gaseous CrO2Br2, name: dibromodioxochromium
functional: ωB97M-V//ωB97X-D3(BJ)
Br 4p share of the orbital emptied by vertical ionization: 95 %
O 2p share of the orbital emptied by vertical ionization: 4 %
root-mean-square radius of the orbital emptied by vertical ionization: 2.2 Å

gaseous SnFBr2, name: dibromofluorotin
functional: ωB97M-V//ωB97X-D3(BJ)
Br 4p share of the orbital emptied by vertical ionization: 39 %
Sn 5s share of the orbital emptied by vertical ionization: 28 %
Sn 5p share of the orbital emptied by vertical ionization: 23 %
F 2p share of the orbital emptied by vertical ionization: 7 %
root-mean-square radius of the orbital emptied by vertical ionization: 2.1 Å

gaseous SiMe3Br, name: bromotrimethylsilane
functional: ωB97M-V//ωB97X-D3(BJ)
Br 4p share of the orbital emptied by vertical ionization: 75 %
C 2p share of the orbital emptied by vertical ionization: 19 %
root-mean-square radius of the orbital emptied by vertical ionization: 1.9 Å

gaseous SiClBr3, name: tribromochlorosilane
functional: ωB97M-V//ωB97X-D3(BJ)
Br 4p share of the orbital emptied by vertical ionization: 100 %
root-mean-square radius of the orbital emptied by vertical ionization: 2.4 Å

gaseous GeMe2Br2, name: dibromodimethylgermane
functional: ωB97M-V//ωB97X-D3(BJ)
Br 4p share of the orbital emptied by vertical ionization: 68 %
C 2p share of the orbital emptied by vertical ionization: 25 %
root-mean-square radius of the orbital emptied by vertical ionization: 2.3 Å

gaseous SiCl3Br, name: bromotrichlorosilane
functional: ωB97M-V//ωB97X-D3(BJ)
Br 4p share of the orbital emptied by vertical ionization: 77 %
Cl 3p share of the orbital emptied by vertical ionization: 22 %
root-mean-square radius of the orbital emptied by vertical ionization: 1.9 Å

gaseous ZrCl2Br2, name: dibromodichlorozirconium
functional: ωB97M-V//ωB97X-D3(BJ)
Br 4p share of the orbital emptied by vertical ionization: 94 %
Cl 3p share of the orbital emptied by vertical ionization: 5 %
root-mean-square radius of the orbital emptied by vertical ionization: 2.4 Å

gaseous NbOBr3, name: tribromooxoniobium
functional: ωB97M-V//ωB97X-D3(BJ)
Br 4p share of the orbital emptied by vertical ionization: 100 %
root-mean-square radius of the orbital emptied by vertical ionization: 2.6 Å